First-principles data

Formula, Case, Method, Remark, Total electron-impact ionization cross section Q_ion(50 eV) [Å²], Total electron-impact ionization cross section Q_ion(70 eV) [Å²], Total electron-impact ionization cross section Q_ion(100 eV) [Å²], Total electron-impact ionization cross section Q_ion(200 eV) [Å²], Total electron-impact ionization cross section Q_ion(500 eV) [Å²], Total electron-impact ionization cross section Q_ion(1000 eV) [Å²]
gaseous SnMe2Br, name: bromodimethyltin, binary-encounter-Bethe (BEB) theory on Hartree-Fock orbitals with an ωB97M-V threshold, not checked against measurements, 13.8, 14.0, 13.2, 9.90, 5.57, 3.31
gaseous HfCpBr, name: bromo(cyclopentadienyl)hafnium, binary-encounter-Bethe (BEB) theory on Hartree-Fock orbitals with an ωB97M-V threshold, not checked against measurements; Hartree-Fock's electronic state may differ from DFT's; a ground state's spin is unsure; spin-contaminated, 19.3, 19.8, 18.8, 14.5, 8.31, 5.00
gaseous TiCl2(NEt2), name: dichloro(diethylamido)titanium, binary-encounter-Bethe (BEB) theory on Hartree-Fock orbitals with an ωB97M-V threshold, not checked against measurements; Hartree-Fock's electronic state may differ from DFT's, 20.1, 21.4, 21.0, 16.8, 9.86, 5.99
gaseous InH2, name: indium dihydride, binary-encounter-Bethe (BEB) theory on Hartree-Fock orbitals with an ωB97M-V threshold, not checked against measurements, 5.31, 5.38, 5.10, 4.05, 2.47, 1.54
gaseous Nb(SH)4, name: tetrakis(sulfanyl)niobium, binary-encounter-Bethe (BEB) theory on Hartree-Fock orbitals with an ωB97M-V threshold, not checked against measurements; Hartree-Fock's electronic state may differ from DFT's, 19.4, 19.7, 18.6, 14.1, 7.95, 4.75
gaseous Ir(CO)4, name: tetracarbonyliridium, binary-encounter-Bethe (BEB) theory on Hartree-Fock orbitals with an ωB97M-V threshold, not checked against measurements; Hartree-Fock's electronic state may differ from DFT's, 13.0, 14.6, 14.9, 12.8, 7.98, 4.97
gaseous Co(MeCp)(CO), name: carbonyl(methylcyclopentadienyl)cobalt, binary-encounter-Bethe (BEB) theory on Hartree-Fock orbitals with an ωB97M-V threshold, not checked against measurements; Hartree-Fock's electronic state may differ from DFT's, 16.2, 17.6, 17.7, 14.8, 9.13, 5.67
gaseous SiMe(NEt2), name: (diethylamido)(methyl)silicon, binary-encounter-Bethe (BEB) theory on Hartree-Fock orbitals with an ωB97M-V threshold, not checked against measurements, 18.3, 19.2, 18.5, 14.4, 8.36, 5.04
gaseous Fe(CO)4, name: tetracarbonyliron, binary-encounter-Bethe (BEB) theory on Hartree-Fock orbitals with an ωB97M-V threshold, not checked against measurements; Hartree-Fock's electronic state may differ from DFT's; a ground state's spin is unsure, 10.5, 12.0, 12.6, 11.3, 7.35, 4.66
gaseous SiH2(OMe), name: dihydrido(methoxo)silicon, binary-encounter-Bethe (BEB) theory on Hartree-Fock orbitals with an ωB97M-V threshold, not checked against measurements, 7.62, 8.07, 7.85, 6.22, 3.64, 2.21
gaseous WO(OMe)2, name: dimethoxooxotungsten, binary-encounter-Bethe (BEB) theory on Hartree-Fock orbitals with an ωB97M-V threshold, not checked against measurements; Hartree-Fock's electronic state may differ from DFT's, 12.9, 14.1, 14.1, 11.7, 7.17, 4.41
gaseous RhMe, name: methylrhodium, binary-encounter-Bethe (BEB) theory on Hartree-Fock orbitals with an ωB97M-V threshold, not checked against measurements; Hartree-Fock's electronic state may differ from DFT's; a ground state's spin is unsure, 9.01, 9.36, 9.09, 7.31, 4.37, 2.67